{"formula": "Hf2Si3C5", "sg": "R3m", "xc": "MACE-MPA-0 (machine-learned potential)", "remark": "without LO-TO splitting", "highest optical phonon frequency at Γ [cm-1]": 915}
{"formula": "SiGe5N8", "sg": "Pm", "case": "+3% biaxial strain in the (001) plane", "xc": "PBEsol+D3(BJ)", "electron effective mass m* [m_0]": 0.26}